crystal  system  functional  remark  binding energy relative to the free atom (positive = bound) [eV]
a single Zn adatom on bare TiN(111), ending in Ti  unreacted with the surface  RPBE  the same calculation in r2SCAN+rVV10 missed its lab check; the slab's magnetism may be an artefact  1.21
isolated Mn adatom on the clean p(2×2) buckled-dimer Ge(100) surface  adsorbate–surface reactions permitted  rev-vdW-DF2  the same calculation in r2SCAN+rVV10 missed its lab check; an atom lies within the surface; it reacts with the surface, and a lower structure may well be missing  2.66
isolated Ta adatom on the clean p(2×2) buckled-dimer Si(100) surface  unreacted with the surface  r2SCAN+rVV10  this method missed its lab check; may include a change of the surface itself  6.87
Ni adatom on bare GaAs(110)  adsorbate–surface reactions permitted  rev-vdW-DF2  the same calculation in r2SCAN+rVV10 missed its lab check; an atom lies within the surface; it reacts with the surface, and a lower structure may well be missing; the program warned about an electronic state  3.90
a single Bi adatom on Ti(0001)  unreacted with the surface  RPBE  the same calculation in r2SCAN+rVV10 missed its lab check; the slab's magnetism may be an artefact  3.60
Mn adatom on bare GaN(10-10)  unreacted with the surface  HSE06+D3(BJ)//r2SCAN+rVV10  the same calculation in r2SCAN+rVV10 missed its lab check  2.24
single Co adatom on monolayer h-BN  unreacted with the surface  GGA-PBEsol  the same calculation in r2SCAN+rVV10 missed its lab check  0.90
a single Ir adatom on W(110), with half a layer of O in threefold hollows (2×1)  including any reaction with the surface  GGA-PBEsol  the same calculation in r2SCAN+rVV10 missed its lab check; it reacts with the surface, and a lower structure may well be missing  6.95
single Ti adatom on α-cristobalite SiO2(101) with 4.9 single silanols per nm²  unreacted with the surface  rev-vdW-DF2  the same calculation in r2SCAN+rVV10 missed its lab check  1.23
W adatom on bare InP(110)  adsorbate–surface reactions permitted  rev-vdW-DF2  the same calculation in r2SCAN+rVV10 missed its lab check; it reacts with the surface, and a lower structure may well be missing  6.10
isolated Au atom on pristine W2N(001) (tetragonal, prototype β-Mo2N)  unreacted with the surface  r2SCAN+rVV10  this method missed its lab check; the slab's magnetism may be an artefact; the surface is metastable, as it has a lower form  4.22
a single Mo adatom on monolayer 1T-SnS2  unreacted with the surface  rev-vdW-DF2  the same calculation in r2SCAN+rVV10 missed its lab check  4.89